Calculated properties

crystal & space group & case & method & remark & maximum zone-center phonon frequency (no LO-TO splitting) [cm⁻¹] \\
\hline
SnVZr & I4/mmm & - & HSE & without LO-TO splitting & 284 \\
Cd3S2Te & I-4m2 & - & GGA-PBEsol & without LO-TO splitting & 266 \\
GaAl3As3Sb & Cm & - & r²SCAN & without LO-TO splitting & 361 \\
AuTi3 & P4/mmm & - & BEEF-vdW & without LO-TO splitting & 278 \\
HfSi2C3 & P3m1 & - & PET-OMAD-S (machine-learned potential) & without LO-TO splitting & 893 \\
ordered Sn0.0625Ge0.75Si0.1875 & P3m1 & - & GGA-PBEsol & without LO-TO splitting & 389 \\
Ca4SnN4 & P-1 & - & r²SCAN & without LO-TO splitting & 632 \\
K2CsI3 & P-3m1 & lattice parameters set to RbK2I3 values & r²SCAN & without LO-TO splitting & 132 \\
TiLiNO & Pmmn & - & r²SCAN & without LO-TO splitting & 656 \\
AuPt2Mg3 & P4/mmm & - & PET-OMAD-S (machine-learned potential) & without LO-TO splitting & 309 \\
MgSiPAs & I212121 & - & PET-OMAD-S (machine-learned potential) & without LO-TO splitting & 460 \\
SbH & Ama2 & - & vdW-DF2 & doubtful: it relaxed to a cell whose proportions differ from the given one's by over 8%; without LO-TO splitting & 1774 \\
WC-type RuB & - & - & GGA-PBEsol & without LO-TO splitting & 561 \\
HfCo2Cu & P4/mmm & on the lattice of HfRh2Cu & r²SCAN & without LO-TO splitting & 215 \\
VPd7 & I4/mmm & -1% uniaxial strain along [110] & MEAM (force field) & without LO-TO splitting & 252 \\
KMgBi & P4/nmm & at 4 GPa & GGA-PBEsol & without LO-TO splitting & 276 \\
Ta2Nb2CN & P3m1 & -1% biaxial strain in the (0001) plane & PET-MAD-S 1.6 (machine-learned potential) & without LO-TO splitting & 597 \\
Ga4InN2As3 & R3m & at 6 GPa & GGA-PBEsol & without LO-TO splitting & 629 \\
GaAgTe2 & I-42d & biaxial ε∥ = +1.5%, (110) plane & r²SCAN & without LO-TO splitting & 197 \\
AlLiTe2 & P-3m1 & - & GGA-PBEsol & without LO-TO splitting & 347 \\
Ta2Co & I4/mcm & +2% biaxial strain in the (110) plane, other dimensions held & EAM (force field) & without LO-TO splitting & 278 \\
YLaAg2Se4 & P2/m & - & GGA-PBEsol & without LO-TO splitting & 185 \\
CaZn3Ge & P4mm & - & GGA-PBEsol & without LO-TO splitting & 228 \\
HfSi & P63/mmc & - & GGA-PBEsol & without LO-TO splitting & 390 \\